According to RPBE at r2SCAN's lattice, C on O's site next to C on O's site in monoclinic ZrO2 (P21/c) (charge +1, at a 3-fold site of O, C1 symmetry) has a C–C bond length at the defect of 1.304 Å.

According to rev-vdW-DF2//r2SCAN+rVV10, the reaction Ga(C2H5)3(g) → Ga(C2H5)2* + C2H5* (dissociative adsorption; Ga(C2H5)2 goes to the In adatom and C2H5 to the In rest atom) at an adatom and the nearest rest atom (bare In and bare In) on InN (0001) surface, 2×2, In adatoms, otherwise adsorbate-free (A = 1.30 nm² per surface cell) (remark: r2SCAN+rVV10 missed its lab check on barriers; a barrierless path may exist; a lower path may exist) has a transition-state energy relative to the adsorbed state of 0.23 eV, a barrier for the reverse reaction of 0.29 eV and an overall kinetic barrier (largest cumulative energy climb between any state and a later one) of 0.23 eV.

At the PBEsol with a finer k-mesh on r2SCAN+rVV10 geometries level, a zero-bias junction of FE Hf₀.₅Zr₀.₅O₂(001) (Pca2_1) with N-terminated TiN(111) on both sides (8 cation planes thick, ordered alloy, rock-salt TiN strained to fit the film, abrupt single-domain model, polarization counted from cubic fluorite, with 1 O removed for each outermost cation at its top interface, polarized toward the top interface) (remark: the same calculation in HSE06 missed its lab check; an electrode reconstructed) shows an n-type SBH (polarization away from the interface) of 1.26 eV, an electron Schottky barrier height with polarization pointing toward the interface of 0.50 eV, a Φ_p (P pointing away from the interface) of 2.73 eV and a depth of the valence-band maximum below the electrode Fermi level (P toward the interface) of 3.49 eV.

At the DFT (PBEsol) level, Nb incorporated on the Ti sublattice in rock-salt TiC (remark: not checked against measurements) shows a defect relaxation volume of 2.5 Å3, a formation energy sensitivity to equibiaxial tensile strain in the (001) plane, ∂E_form/∂ε of -64 meV/% and a ∂E_form/∂ε for [100] uniaxial loading with free lateral relaxation, tensile strain positive of -26 meV/%.

According to binary-encounter-Bethe (BEB) theory on Hartree-Fock orbitals with an ωB97M-V threshold, gaseous SiF2(OtBu) (name: (tert-butoxo)difluorosilicon) (remark: this method missed its lab check) has a maximum total ionisation cross section by electron impact of 15.2 Å².

At the DFT (LDA) level, wurtzite-type GaN with calcium substituted on 16.7% and silicon on 16.7% of the cation sites ((0001) film, in-plane biaxial strain 0%, a single quasi-random Ga₃₂Ca₈Si₈N₄₈ configuration) (remark: the same calculation in r2SCAN+rVV10 missed its lab check) shows an ion-clamped dielectric constant perpendicular to c of 5.68 and a high-frequency dielectric constant parallel to the c axis of 5.78.

At the r2SCAN on r2SCAN+rVV10 geometries level, one HCl molecule in a-SiO₂ (normal density, bond-switching model) (remark: not checked against measurements; the glass is a bond-switching model) shows a solution energy at the most stable site (relative to the free gas, negative if bound, median of 5 cells) of -0.20 eV.

At the DD-PBE0 on HSE06 geometries level, Mg incorporated on the Si sublattice neighboring antisite C on the Si sublattice in 4H-SiC (P6₃mc) (4H polytype, charge 0, spin 1, on the hexagonal site of Si and the quasi-cubic site of Si, about C1 symmetry, nucleus: Mg with 4 C at 2.09 to 2.21 Å, part of the defect, 3.12 Å from the atom with the most spin) (remark: the ground state is unsure) shows a ²⁵Mg nuclear quadrupole coupling constant of -9.38 MHz and an atomic spin population (Voronoi partitioning) of 0.051 electrons.